Computed values

M06-HF predicts that As2 Cu1 K4 Rb1 (R-3m) (cell parameters taken from RbK4CuSb2) has a computed band gap of 4.6 eV.
rev-vdW-DF2 predicts that Pt<sub>3</sub>Rh<sub>3</sub>Al<sub>2</sub> (Pmmm) has a density of states within about 0.2 eV of the Fermi level of 0.713 states/eV per atom.
r2SCAN+rVV10 gives HgPbF6 (R-3) an energy of formation of -1.9 eV per atom.
PBEsol predicts that Al7As3Sb4 (R3) (on the lattice of Ga7As3Sb4) has a hole mass (harmonic mean over directions) of 0.211 m_e.
rev-vdW-DF2 predicts that InB<sub>4</sub>N<sub>2</sub>As<sub>3</sub> (R3m) has a density of states within about 0.2 eV of the Fermi level of 0.132 states/eV per atom.
PBEsol+DMFT predicts that TaPdCuIn (F-43m) has a largest lasting moment of a d shell in the paramagnet of 0.011 μB, a largest instantaneous moment of a d shell of 0.787 μB and a mass enhancement of the quasiparticles of 1.007.
PBEsol predicts that scheelite-type CaSeO<sub>4</sub> (on the lattice of CaMoO4) (remark: doubtful) has a hole mass (harmonic mean over directions) of 5.698 m_e.
PBEsol predicts that Pu2O3 (P-3m1) (+1.2% uniaxial strain along [11-20]) has a mean transverse strain of -0.483 %.
HSE12s predicts that Ag<sub>4</sub>Fe<sub>2</sub>Sn<sub>2</sub>Se<sub>7</sub>S (Pm) (at 2 GPa) has a computed band gap of 1.3 eV.
LDA predicts that MgTi<sub>3</sub>N (Pm-3m) has an energy of formation of -1.0 eV per atom.
PET-OMat-S (machine-learned potential) predicts that MnCo<sub>3</sub>Fe<sub>2</sub>Ni<sub>2</sub> (P-4m2) (remark: not the ground state) has a lowest optical phonon at the zone centre (negative if imaginary) of 128.4 cm⁻¹.
PBEsol predicts that L12 Fe<sub>3</sub>Ga (+1% uniaxial strain along [110]) has a net moment of 1.7 μB per atom.